Computed values

At the r2SCAN+rVV10 level, GaInSe2 [P1, No. 1] (remark: doubtful: it includes the strain energy of another functional's geometry) shows an enthalpy of mixing ΔH_mix from the C2/m end members InSe and GaSe of 15.76 meV per atom.